Calculated properties

| Formula | Space group | Method | Result |
|---|---|---|---|
| CuPt₄Co₃ | No. 123 | PBEsol | C13 186.3 GPa; C33 323.2 GPa; C44 132.5 GPa; highest spin magnetic moment among all atomic sites 1.910 μ_B; VRH Poisson's ratio 0.301; aggregate compressional wave velocity V_P 4.910 km/s |
| AcLi₂NaP₂ | No. 164 | PBEsol | C13 26.06 GPa; C33 95.33 GPa; C44 46.54 GPa; VRH Poisson's ratio 0.185; aggregate compressional wave velocity V_P 4.894 km/s; transverse wave speed c_T in a polycrystalline solid 3.044 km/s |